orthorhombic BSe in Fmm2, two-dimensional (2D) nanosheet, number of layers: 4 by LDA (remark: doubtful) → conduction-band effective mass 0.32 mₑ
orthorhombic V₂O₅ in Pmmn, Mn_V, 6.25% Mn substitution by PBEsol → total spin magnetic moment of the cell 2 μ_B, maximum local spin moment 1.343 μ_B
tetragonal SrRu₂BGe₂ in P4/mmm, V_Sr×, 24-atom cell, chemical potentials of the pure elements by PBEsol → E_f 2.56 eV
L12 TaRh₃, Al_Rh, 3.7% Al substitution by HSE06 → electronic DOS in a window of about ±0.4 eV centered on the Fermi energy 0.351 states/eV per atom
monoclinic TaNbWMo₃ in P2₁/m, (100) surface, film thickness 13.5 Å by PBEsol → computed band gap 0.00 eV
WC-type RuB, Pb_Ru, substituted fraction x = 1/18 by PBEsol → electronic DOS in a window of about ±0.4 eV centered on the Fermi energy 0.325 states/eV per atom
tetragonal MgMnPd₆ in I4mm, (100) surface, film thickness 5.8 Å by AM05 → electron work function 4.49 eV
rhombohedral Ir₂CoAl₄ in R3̄m, (0001) surface, film thickness 6.6 Å by optB86b-vdW → electron work function 4.49 eV
rhombohedral Ba₈Pd₃Cu in R3̄m, In_Pd, substituted fraction x = 1/6 by HSE06 → electronic DOS in a window of about ±0.4 eV centered on the Fermi energy 0.728 states/eV per atom
Zr4SnC2Se in P-6m2 by PET-MAD-S 1.6 (machine-learned potential) → E_f -1.17 eV/atom
monoclinic H₂Ti₆O₁₃ in C2/m, V_Ti× (site 3 of 3), periodic cell with 42 atoms by r2SCAN (remark: doubtful: two programs disagree under PBEsol) → total spin magnetic moment of the cell 2 μ_B, maximum local spin moment 0.615 μ_B
In7GaP3As5 in P1, neutral P-on-As antisite (site 4 of 5), 32-atom cell, from the pure elements by r2SCAN → E_f 0.03 eV
trigonal Ba₃ZrTi₂O₉ in P3̄m1, V_Ti×, periodic cell with 30 atoms by revM06 (remark: doubtful: the run may have ended in a false, metastable or unconverged electronic or spin state) → computed widest band gap in the vicinity of the Fermi level 2.026 eV, computed HOMO-LUMO gap 0.000 eV
trigonal ordered MoSe₁.₅Te₀.₅ in P3m1, Mo_Se× (site 2 of 3), 24-atom cell, chemical potentials of the pure elements by rev-vdW-DF2 → E_f 4.71 eV
monoclinic W₅Mo in C2/m, (100) surface, film thickness 4.7 Å by PBEsol (remark: doubtful: this method may have relaxed the cell to another structure than the given one) → electronic DOS in a window of about ±0.2 eV centered on the Fermi energy 1.896 states/eV per atom
orthorhombic In₅AlAs₃Sb₃ in Amm2, (110) surface, film thickness 8.2 Å by TM → computed band gap 0.00 eV